We ran r²SCAN on polar orthorhombic (Pca21) Hf0.5Zr0.5O2 with Gd on 6.25% of the cation sites and compensating vacancies on 1.56% of the O sites (stress-free, one quasi-random Hf15Zr15Gd2O63 cell, uniform polarization reversal through the tetragonal structure) (remark: the same calculation in r2SCAN+rVV10 missed its lab check; the tetragonal structure is distorted; real films switch at far lower fields) and found that its intrinsic switching field from the maximum slope of the energy path, forward is 11.8 MV/cm and its theoretical intrinsic coercivity from the steepest slope of the polarization-reversal path, backward is 7.9 MV/cm.